Simulation summary

Cs2AgFeCl6 (space group Fm-3m, #225)
functional: r2SCAN + SOC
magnetic anisotropy constant: -0.029 MJ/m³
magnetic anisotropy energy: -0.048 meV per magnetic atom

MgMnRh4Ga2 (space group P4/mmm, #123)
functional: r2SCAN + SOC
magnetic anisotropy constant: 0.40 MJ/m³
magnetic anisotropy energy: 0.28 meV per magnetic atom

La2FeAgN (space group P4/mmm)
functional: r2SCAN + SOC
magnetic anisotropy constant: 0.064 MJ/m³
magnetic anisotropy energy: 0.042 meV per magnetic atom

V5CrAl2 (space group I4/mmm, #139)
functional: r2SCAN + SOC
magnetic anisotropy constant: -0.30 MJ/m³
magnetic anisotropy energy: -0.050 meV per magnetic atom

SrCrNiAs2 (space group I-4m2, #119)
functional: r2SCAN + SOC
magnetic anisotropy constant: 0.27 MJ/m³
magnetic anisotropy energy: 0.084 meV per magnetic atom
magnetic anisotropy field: 2.9 T
magnetic hardness parameter: 2.46
bound on the energy product: 11 kJ/m³

Fe2NiIr (space group Cmmm)
functional: r2SCAN + SOC
magnetic anisotropy constant: 1.36 MJ/m³

Ti4CoGa3 (space group P4/mmm, #123)
functional: r2SCAN + SOC
magnetic anisotropy constant: 0.0078 MJ/m³
magnetic anisotropy energy: 0.0058 meV per magnetic atom

Mg2MnWO6 (space group R3, #146)
functional: r2SCAN + SOC
magnetic anisotropy constant: -0.095 MJ/m³
magnetic anisotropy energy: -0.064 meV per magnetic atom

Sc5CoPd4 (space group P4/mmm, #123)
functional: r2SCAN + SOC
magnetic anisotropy constant: -0.020 MJ/m³
magnetic anisotropy energy: -0.022 meV per magnetic atom

FePd6Cu2 (space group C2/m, #12)
functional: r2SCAN + SOC
magnetic anisotropy constant: 0.070 MJ/m³
magnetic anisotropy energy: 0.055 meV per magnetic atom

V5Au (space group Cmmm, #65)
functional: r2SCAN + SOC
magnetic anisotropy constant: 0.31 MJ/m³
magnetic anisotropy energy: 0.055 meV per magnetic atom

ordered Cr3Ga0.5Al0.5 (space group Pm-3, #200)
functional: r2SCAN + SOC
magnetic anisotropy constant: 0.35 MJ/m³
magnetic anisotropy energy: 0.042 meV per magnetic atom

ZnCrN2 (space group Pna21, #33)
functional: r2SCAN + SOC
magnetic anisotropy constant: 0.043 MJ/m³
magnetic anisotropy energy: 0.012 meV per magnetic atom
magnetic anisotropy field: 0.21 T
magnetic hardness parameter: 0.45
bound on the energy product: 51 kJ/m³

BaFeF6 (space group I4/mmm, #139)
functional: r2SCAN + SOC
magnetic anisotropy constant: -1.00 MJ/m³
magnetic anisotropy energy: -1.1 meV per magnetic atom

MnAuAl2 (space group P4/mmm, #123)
functional: r2SCAN + SOC
magnetic anisotropy constant: 1.28 MJ/m³
magnetic anisotropy energy: 0.48 meV per magnetic atom

HfNbMn2 (space group I4/mmm)
functional: r2SCAN + SOC
magnetic anisotropy constant: -0.44 MJ/m³
magnetic anisotropy energy: -0.095 meV per magnetic atom

Ni12Pt3Al (space group P4/mmm, #123)
functional: r2SCAN + SOC
magnetic anisotropy constant: -1.21 MJ/m³
magnetic anisotropy energy: -0.12 meV per magnetic atom

CoNi4Ru (space group C2/m, #12)
functional: r2SCAN + SOC
magnetic anisotropy constant: 0.031 MJ/m³
magnetic anisotropy energy: 0.0022 meV per magnetic atom

MgCr4S8 (space group R3m, #160)
functional: r2SCAN + SOC
magnetic anisotropy constant: -0.030 MJ/m³
magnetic anisotropy energy: -0.011 meV per magnetic atom

Nb2Mn3Ru (space group P63/mmc, #194)
functional: r2SCAN + SOC
magnetic anisotropy constant: 0.12 MJ/m³
magnetic anisotropy energy: 0.022 meV per magnetic atom

MnCoAlSi (space group Pmmm)
functional: r2SCAN + SOC
magnetic anisotropy constant: 0.0038 MJ/m³
magnetic anisotropy energy: 0.0005 meV per magnetic atom

V3Ru3Si2 (space group R3m)
functional: r2SCAN + SOC
magnetic anisotropy constant: 0.11 MJ/m³
magnetic anisotropy energy: 0.070 meV per magnetic atom

FePdSi (space group P4/nmm)
functional: r2SCAN + SOC
magnetic anisotropy constant: 1.06 MJ/m³
magnetic anisotropy energy: 0.26 meV per magnetic atom
magnetic anisotropy field: 4.6 T
magnetic hardness parameter: 2.00
bound on the energy product: 66 kJ/m³

MnFeNi4 (space group C2/m, #12)
functional: r2SCAN + SOC
magnetic anisotropy constant: 0.77 MJ/m³
magnetic anisotropy energy: 0.054 meV per magnetic atom
magnetic anisotropy field: 1.2 T
magnetic hardness parameter: 0.63
bound on the energy product: 488 kJ/m³

CoNiSi (space group Pnma)
functional: r2SCAN + SOC
magnetic anisotropy constant: 0.29 MJ/m³
magnetic anisotropy energy: 0.057 meV per magnetic atom
magnetic anisotropy field: 3.0 T
magnetic hardness parameter: 2.49
bound on the energy product: 12 kJ/m³

TaMnFe2C (space group P4/mmm, #123)
functional: r2SCAN + SOC
magnetic anisotropy constant: -1.15 MJ/m³
magnetic anisotropy energy: -0.13 meV per magnetic atom

VFeB3 (space group Cmcm, #63)
functional: r2SCAN + SOC
magnetic anisotropy constant: 0.34 MJ/m³
magnetic anisotropy energy: 0.084 meV per magnetic atom

Mn2Pd9As (space group P4/mmm, #123)
functional: r2SCAN + SOC
magnetic anisotropy constant: -0.22 MJ/m³
magnetic anisotropy energy: -0.12 meV per magnetic atom

MgRhAsO6 (space group P-31c, #163)
functional: r2SCAN + SOC
magnetic anisotropy constant: -0.12 MJ/m³
magnetic anisotropy energy: -0.068 meV per magnetic atom

CaMn2AsN (space group Cmcm, #63)
functional: r2SCAN + SOC
magnetic anisotropy constant: 0.47 MJ/m³
magnetic anisotropy energy: 0.12 meV per magnetic atom

VMoNi14 (space group P4/mmm, #123)
functional: r2SCAN + SOC
magnetic anisotropy constant: -0.12 MJ/m³
magnetic anisotropy energy: -0.032 meV per magnetic atom

MnCo3 (space group Immm)
functional: r2SCAN + SOC
magnetic anisotropy constant: 0.32 MJ/m³
magnetic anisotropy energy: 0.023 meV per magnetic atom
magnetic anisotropy field: 0.35 T
magnetic hardness parameter: 0.28
bound on the energy product: 547 kJ/m³